Crystal	Case	Theory	Remark	Log10 of the net rate per site in s⁻¹, ignoring competing reactions (150 °C)	Log10 of the net rate per site in s⁻¹, ignoring competing reactions (250 °C)	Log10 of the net rate per site in s⁻¹, ignoring competing reactions (350 °C)	Log10 of the net rate per site in s⁻¹, ignoring competing reactions (450 °C)
a-HfO2 (6.7 OH/nm²)	reaction SiMe2(C2H4CF3)(NMe2) → SiMe2(C2H4CF3)* + NMe2* (SiMe2(C2H4CF3)(NMe2) = (dimethylamino)dimethyl(3,3,3-trifluoropropyl)silane), 1.19 nm² cell, gas at 10 Pa	transition-state theory on r²SCAN+rVV10	this method missed its lab check on sticking probabilities; one patch of a glass that a learned potential made; other bonds change too; the product can fall back, so it assumes a further step that takes 1 s; the saddle covers only part of the step; with estimated vibrations	-9.8	-11.1	-12.1	-12.8
TiN(111) capped by 1 ML O in the next-layer N positions, with one in three O bearing H	reaction O-H* + Mo(C6H6)2 → O-Mo(C6H6)(C6H6·H)*, 0.93 nm² cell, gas at 10 Pa	transition-state theory on rev-vdW-DF2//r²SCAN+rVV10	this method missed its lab check on sticking probabilities; a lower path may exist; a structure isn't fully relaxed; the path was followed in a higher electronic state; the product can fall back, so it assumes a further step that takes 1 s; with estimated vibrations	-16.7	-15.9	-15.3	-14.8